According to transition-state theory on rev-vdW-DF2//r²SCAN+rVV10 (no better than guessing on published processes), the initial uptake of tetrakis(dimethylamido)molybdenum after the inhibitor acetylacetone (enol) (100 Pa; a full layer wherever it stays) on bare Mo(110) versus amorphous Si3N4 with 4.3 NH2 and 4.3 NH per nm² (precursor at 10 Pa) (remark: this method missed its lab check on sticking probabilities; first steps on ideal surfaces, not a film's selectivity; one patch of a glass that a learned potential made; the reference surface relaxed to a lower form; the slab has a lower form; this approach missed its lab check on selectivity; uptake on Mo(110) may be too high) has a log10 uptake rate on Mo(110) minus log10 uptake rate on Si3N4 at 150 °C of -21.2, a log10 uptake rate on Mo(110) minus log10 uptake rate on Si3N4 at 250 °C of -17.6 and a log10 uptake rate on Mo(110) minus log10 uptake rate on Si3N4 at 350 °C of -15.2.